1. Σ65 (810)[001] symmetric tilt grain boundary in fcc Ir: PBEsol + Landauer transport (remark: the same calculation in r2SCAN missed its lab check) specific resistance 0.409 fΩ m², mean electron reflection probability 45.6 %, Landauer conductance per area 1.114 ×10¹⁵ S/m²
2. Σ29 (730)[001] symmetric tilt grain boundary in bcc W: PBEsol with spin–orbit coupling + Landauer transport (remark: the same calculation in r2SCAN missed its lab check) specific resistance 1.98 fΩ m², mean electron reflection probability 61.2 %, Landauer conductance per area 0.3100 ×10¹⁵ S/m²
3. Σ73 (11 5 0)[001] symmetric tilt grain boundary in bcc Mo: r²SCAN + Landauer transport (remark: this method missed its lab check) specific resistance 0.893 fΩ m², mean electron reflection probability 52.0 %, Landauer conductance per area 0.5828 ×10¹⁵ S/m²